Computed values

According to r2SCAN+rVV10, H2O2(ads) on bare β-phase Si3N4(0001) (non-dissociative adsorption, θ = 0.67 nm⁻²) (remark: the surface is metastable, as it has a lower form; at best metastable, as a reacted form is lower in r2SCAN+rVV10) has a surface deformation energy of 0.28 eV, an energy cost of distorting the adsorbate from its free geometry to its adsorbed geometry of 0.24 eV, an interaction energy of adsorbate and substrate frozen in their adsorbed geometries of -2.57 eV, an E_ads,nl (nonlocal dispersion part of the adsorption energy) of -0.17 eV, a change in zero-point energy upon adsorption of 0.06 eV and a harmonic wavenumber of the highest-frequency adsorbate mode of 3624 1/cm.

According to r2SCAN+rVV10, EtOH adsorbed on hydroxylated monoclinic ZrO2(001), with 7.5 bridging OH per nm² (non-dissociative adsorption, θ = 0.93 nm⁻²) has a surface deformation energy of 0.31 eV, an energy cost of distorting the adsorbate from its free geometry to its adsorbed geometry of 0.04 eV, an interaction energy of adsorbate and substrate frozen in their adsorbed geometries of -1.50 eV and an E_ads,nl (nonlocal dispersion part of the adsorption energy) of -0.28 eV.